First-principles data

We ran PBEsol ΔSCF on r2SCAN+rVV10 geometries on a surface Hf atom (bonded to 7 O, and to F of the adsorbate; 4.5 Å below the adsorbate-free surface's top heavy atom) beside reacted F2 (split into 2 × F (on Hf)) on amorphous HfO2 with 6.7 F per nm² (coverage 0.84 per nm²) (remark: its lab check passed, but had no case like this; one small patch, and a learned potential made the glass; the surface is metastable, as it has a lower form; other products may be lower; less sure for a transition metal in a compound) and found that its EB(Hf 4f7/2) − EB(substrate Hf 4f7/2) is 0.13 eV.